Computed values

Crystal & Space group & Functional & Result \\
\hline
F$_{9}$Hg$_{6}$PTe$_{4}$ & I4/m & DFT-r2SCAN & calculated density 6.75 g cm⁻³; E$_{hull}$ (compound itself excluded from the hull) -12 meV/atom; E$_{coh}$ 2.66 eV/atom \\
ScHfOsIr intermetallic & F-43m & DFT-r2SCAN & calculated density 14.95 g cm⁻³; E$_{hull}$ (compound itself excluded from the hull) 37 meV/atom; E$_{coh}$ 7.32 eV/atom; electronic DOS g(E$_{F}$) 0.13 per eV per atom \\